[a photodiode's simulation (drift-diffusion from r2SCAN+rVV10 and HSE06, with an input set by hand)] cubic germanium dioxide (GeO2) in Pa-3, wavelength: 248, thickness: 2000, diameter: 50, bias: 3, gap: HSE06, bands: semilocal, permittivity: 4.8 (remark: with an input set by hand): bandwidth (BW) as a photodiode = 19.38 GHz, QE at 248 nm = 100 %, bandwidth-efficiency product (BEP) = 19.38 GHz, photodiode saturation current density = 601.6 A/cm²